DFT results

According to r²SCAN+rVV10, a single Cu adatom on Ru(0001) under 3% of biaxial compression has a distance to the nearest Ru atom (at its lowest site) of 2.50 Å, a height above the clean surface's outermost atom (at its lowest site) of 1.97 Å, a Bader charge (at its lowest site) of 0.11 e, a magnitude of its Hirshfeld spin moment (at its lowest site) of 0.00 μB and an energy in the hcp hollow less that in the fcc hollow of -0.026 eV.